Calculated properties

* Sn3GeTeSe3 in Cm, #8: PBEsol (remark: doubtful) mixing energy relative to Sn3GeTe4 and Sn3GeSe4 in the R3m structure 13.19 meV/atom